aqueous [In(C2H6O2)(H2O)5]³⁺, octahedral, singlet, ligand bound by 1 alcohol OH, protonated at alcohol O and coordinated alcohol O; ligand, in any protonation state: ethylene glycol / ωB97M-V/SMD//B3LYP-D4 with 12 explicit outer waters (remark: a species may have a lower form) / summed IAO partial charge of the outer waters 0.86 e
W/1H-WS2 free-standing monolayer with two adjacent top-face S monovacancies (one W atom) / rev-vdW-DF2 on r2SCAN+rVV10 geometries (remark: not checked against measurements; from below, a trap on the path costs more to leave; leaving the opening costs more) / out-of-plane diffusion barrier across the sheet from the top side, from the landing site 3.36 eV / activation energy for passing through the sheet from below, starting from the landing site 1.81 eV
wurtzite zinc monoxide (No. 186), hydrogen–vacancy defect pair (H_i–V_Zn), charge -1, Cs symmetry, local vibrational mode: the highest of 5 found about its light atoms, mainly a stretch of O-H / r2SCAN meta-GGA (remark: further local modes may be missing) / v = 0 → 1 transition wavenumber in this mode's one-dimensional anharmonic potential 3290 cm⁻¹ / anharmonic v = 0 → 2 transition wavenumber 6379 cm⁻¹ / anharmonic fundamental frequency with H replaced by D 2435 cm⁻¹ / anharmonic isotopic frequency ratio ν_H/νD 1.351 / percentage change in wavenumber from harmonic to anharmonic -5.5 %
C2H6 adsorbed on Al/Ni-terminated NiAl(110) / rev-vdW-DF2 (remark: this method missed its lab check on binding energies) / harmonic Gibbs free energy of adsorption at 10 Pa and 200 °C 0.75 eV / harmonic Gibbs free energy of adsorption at 10 Pa and 300 °C 0.93 eV / harmonic Gibbs free energy of adsorption at 10 Pa and 400 °C 1.11 eV
wurtzite aluminium nitride, zirconium incorporated on the aluminum sublattice, charge +1 / r2SCAN meta-GGA / off-center displacement of Zr 0.08 Å
MeSO3H adsorbed on Co(0001), with a full layer of H in fcc hollows, coverage 1.19 per nm², intact / r2SCAN+rVV10 / min. nonbonded d(H···Co), H in adsorbate, Co in surface 2.68 Å
reconstructed fluorinated monoclinic ZrO2(-111) surface bearing F, after adsorption of 0.8 HF/nm², 1.33 nm² cell / r2SCAN+rVV10 (remark: a rebuilt layer, which a real surface needn't reach) / average Bader charge, before surface modification, on surface O atoms that receive 1 added H -1.27 e / mean QTAIM (Bader) atomic charge of surface O in the modified surface, 1 added H attached -1.32 e / mean O–Zr back-bond length before modification, for back bonds that stay intact, surface O bonded to 1 of the added H 2.093 Å / avg. O-Zr back bond length, modified surface, intact bonds, surface O with 1 added H 2.244 Å
Si32C16O48H32 model of organosilicate glass (SiCOH) in which one bridge in four is CH2, reaction Si-O + HCl → Si-Cl + H-O of one molecule with one Si-O bond, at one 1.63 Å bond picked as typical, with the attacked Si bonded to 3 O and 1 C, and the leaving O to 2 Si at an angle of 140° to the bond, at the transition state / r2SCAN+rVV10 (remark: the glass is a bond-switching model; the attacked bond doesn't fully break) / attacked-Si Bader charge 3.06 e / Bader charge of the leaving oxygen -1.50 e / QTAIM charge of the molecule's Cl atom -0.77 e / AIM charge on the hydrogen atom being transferred 0.66 e
gaseous SiCl3(CHCH2CH3) / ωB97X-D3(BJ) / dipole moment 2.59 D
substitutional N at the O site in low-density amorphous InGaZnO4 (ρ = 4.75 g/cm³), at an O site originally bonded to Ga at 1.82 Å, In at 2.06 Å, In at 2.11 Å / HSE06 (relaxed in HSE06) (remark: a learned potential made the glass; not checked against measurements, and a related check on crystals missed; one site in one model) / (+1/0) donor level below the conduction band 0.94 eV / (0/-1) acceptor level below the conduction band 0.46 eV / (+1/-1) transition level above the valence band 2.07 eV / (+1/0) donor level above the valence band 1.83 eV / (0/-1) acceptor level above the valence band 2.31 eV
monoclinic (P21/c) HfO2 with Al on 6.25% of the cation sites and Nb on 6.25% of the cation sites, stress-free, one quasi-random Hf28Al2Nb2O64 cell / r2SCAN+rVV10 (remark: not checked against measurements) / Hill-averaged bulk modulus 204 GPa / GH 97 GPa
the reaction CHCCHCHCHCHO* → CHCCHCCHCHO* + H* on Ru(0001) / rev-vdW-DF2 (remark: not checked against measurements) / surface reaction energy ΔE, each adsorbate in its own cell -0.34 eV
ZB indium monophosphide, phosphorus vacancy, net spin 0 μB at charge +3 and 1 μB at charge +2 / HISS (remark: one charge is never the lowest (negative U); such values missed their lab check) / 0 K emission peak width (FWHM) for capture of a CBM electron by the +3 charge state 0.15 eV
bare RuAl(110), surface Al atom (bonded to 6 Ru and 3 Al, and to 2 C and Cr of the adsorbate; 0.1 Å below the adsorbate-free surface's top heavy atom; one of 2 alike) beside intact adsorbed Cr(CO)6, coverage 1.00 per nm² / r2SCAN on r2SCAN+rVV10 geometries (remark: at best metastable, as a reacted form is lower) / ground-state Bader charge of Al 2.07 e / atoms-in-molecules (AIM) charge on Al with the core vacancy present and its charge counted 0.81 e
a single Ir adatom at a B step (with a triangular microfacet), with Ge in every second site of its edge, of Ir(111) / transition-state theory on RPBE with r2SCAN+rVV10's prefactor (remark: the same calculation in r2SCAN+rVV10 missed its lab check on barriers; the adatom is metastable, as it's lower once it enters or rearranges the surface; the added element's arrangement is assumed; the prefactor is assumed, and may be tenfold off) / single-path rate of adatom descent at the step via atomic exchange at 25 °C 1.5e+10 s⁻¹ / single-path rate of adatom descent at the step via atomic exchange at 100 °C 4.2e+10 s⁻¹
otherwise H-passivated Si(001)-2×1 surface with rebonded SB steps, reaction CH3* + H* → CH4(g) (recombinative desorption) at two neighbouring rebonded atoms at a step's foot (Ge-CH3 and Ge-H), 4.73 nm² cell / RPBE//r2SCAN+rVV10 (remark: not checked against measurements; a state with two lone dangling bonds may have a lower, spin-polarized form) / energy change of reaction, final state = separated products 0.86 eV / ΔEr to the adsorbed product state, prior to desorption 0.94 eV / desorption energy of the gaseous product -0.08 eV
complex formed between AlF3 and CH3 prior to the gas-phase abstraction yielding AlF2 and CH3F, doublet / r2SCAN-D4//ωB97X-D3(BJ) (remark: not checked against measurements) / ΔH(298 K) relative to separated reactants -51.3 kJ mol⁻¹
Ga DB backed by three N atoms near the interface of SiO2 with the polar faces of Al0.25Ga0.75N, 0.6 Å into the Al0.25Ga0.75N from interface 1, the metal face, (0001), of Al0.25Ga0.75N against SiO2, total charge 0, reaction: Ga• + HF → Ga-F + H / HISS (remark: one path at one site in one model; the released atom ends up bonded, not free; an end point may not be fully relaxed; not checked against measurements) / reaction energy referenced to isolated reactants, with the products fully separated -0.38 eV
CH2ClCH2Cl(g) dissociating to CH2Cl(g) + CH2Cl(g), parent molecule: 1,2-dichloroethane / CCSD(T)//ωB97X-D3(BJ) (remark: not checked against measurements) / dissociation energy at 0 K 3.70 eV
Ge on In's site beside a vacancy of Se in free-standing monolayer InSe / HSE06 hybrid DFT (remark: such sites, shapes and spins missed their lab check) / total magnetic moment (spin only) in charge state +2 1 μ_B / nearest-neighbour Ge–Se distance in charge state +2 2.42 Å / Bader charge of Ge for the defect in charge state +2 0.38 e / total magnetic moment (spin only) in charge state +1 0.0 μ_B / nearest-neighbour Ge–Se distance in charge state +1 2.51 Å / Bader charge of Ge for the defect in charge state +1 0.28 e
substitutional Zn atom in the top layer of Pd(100) / BEEF-vdW on rescaled rev-vdW-DF2 geometries (remark: the same calculation in rev-vdW-DF2 missed its lab check on pure metals) / substitutional formation energy E_form (Zn supplied by solid zinc, Pd removed to solid palladium) -1.37 eV / segregation energy E_seg with respect to the same type of site at a depth of 3.9 Å (negative if this site is favoured) 0.13 eV
gas-phase reaction HfI4 + HF → HfFI3 + HI / PBE0-D3(BJ) / ΔH(298 K) of reaction -27.1 kJ mol⁻¹ / entropy of reaction at 298 K and 1 bar 24 J/(mol K)
interstitial O in amorphous In-Ga oxide (In:Ga = 1:2), at a site where it rests at charge 0 as a peroxide ion, with O bonded to Ga at 2.00 Å, In at 2.27 Å, and O bonded to Ga at 1.91 Å, Ga at 2.02 Å / HSE06 hybrid DFT (remark: a learned potential made the glass; not checked against measurements, and a related check on crystals missed; one site in one model) / (0/-2) transition level above the valence band 1.84 eV
Al0.5Ga0.5As (110) surface, otherwise clean, reaction H* + H* → H2(g) (recombinative desorption) at two bonded surface atoms (Ga-H and As-H), 1.36 nm² cell / r2SCAN+rVV10 (remark: this method missed its lab check on barriers; a higher saddle may lie on the way; one random arrangement of the alloy) / forward activation energy 1.37 eV / reverse reaction barrier relative to the adsorbed product state 1.30 eV
the reaction CH3CH2CH2C* → CH3CH2CHC* + H* on Al-terminated θ-CuAl2(001) / optB88-vdW//rev-vdW-DF2 (remark: not checked against measurements) / surface reaction energy ΔE, each adsorbate in its own cell 0.60 eV
clean p(2×2) Si(100) with tilted (buckled) surface dimers and adsorbed HI, coverage 0.85 per nm², intact / RPBE-D3//r2SCAN+rVV10 (remark: the same calculation in r2SCAN+rVV10 missed its lab check; at best metastable, as a reacted form is lower in r2SCAN+rVV10) / binding energy to the surface (negative if bound) -0.25 eV
zinc blende gallium monoarsenide (No. 216), erbium incorporated on the gallium sublattice, with the pure elements as reservoirs / r2SCAN with HSE06 band edges (remark: the guest's 4f shell is frozen; not checked against measurements) / formation energy ΔEf with the Fermi level at the center of the bandgap -0.37 eV / equilibrium charge state for a mid-gap Fermi level 0.00 e
SiI3OH adsorbed on tetragonal MoSi2(110) with mixed Mo/Si termination / detailed balance with unit sticking on optB88-vdW//rev-vdW-DF2 (remark: the same calculation in rev-vdW-DF2 missed its lab check on binding energies) / lg(k_des/s⁻¹) at T = 200 °C -13.5 / lg(k_des/s⁻¹) at T = 300 °C -8.1 / lg(k_des/s⁻¹) at T = 400 °C -4.3
TiN (100), bare, reaction MoF6 → MoF6* (between the inhibitors) at a full inhibitor layer of aniline (bound by aniline → C6H6N* + ½ H2; 4.5 per nm²), less one molecule per cell,, 1.78 nm² cell, gas at 10 Pa / transition-state theory on optB88-vdW//r2SCAN+rVV10 (remark: not checked against measurements; from a constrained structure, not a true saddle; the adsorbed precursor is ionized, so this holds only at about one per cell; the top may be a constrained point on the way into the layer; with estimated vibrations) / log10[k(400 °C)/s⁻¹] for the adsorbed precursor state reacting 11.3
tetragonal lead(II) titanate, arsenic incorporated on the oxygen sublattice, on the 1b site with 1 Ti neighbours at a mean 1.76 Å, with the pure elements as reservoirs / rev-vdW-DF2 with HSE06 band edges (remark: not checked against measurements) / formation energy ΔEf with the Fermi level at the center of the bandgap 6.19 eV / equilibrium charge state for a mid-gap Fermi level -1 e
wurtzite gallium mononitride, interstitial fluorine / DD-RSH-CAM (remark: a lower state may be missing; a charge may not be stable; this method missed its lab check on levels) / E_ZPL (electron capture, initial charge 0) 2.54 eV / Franck–Condon shift for electron capture at charge 0 1.88 eV / mean phonon energy of the q → q − 1 electron-capture transition with q = 0 41 meV / S (Huang–Rhys, lower bound) for e⁻ capture at q = 0 46.0 / classical electron capture barrier ΔEb (initial charge 0) 0.06 eV
rutile-phase TiO2, (100) film clamped to the lattice of RhO2, space group Pnn2, the ideal rutile cell's axes, single domain at 0 K and fixed strain / GGA-PBEsol (remark: the same calculation in r2SCAN+rVV10 missed its lab check; the cell is polar, so this may be a frozen ferroelectric's response; undoped rutile TiO2 comes out much too soft) / out-of-plane differential permittivity averaged over fields from −1 to +1 MV/cm 116 / P_ind normal to the film (E = 1 MV/cm) 10.23 μC cm⁻² / electrostatic energy density stored at 1 MV/cm along the film normal 5.18 J/cm³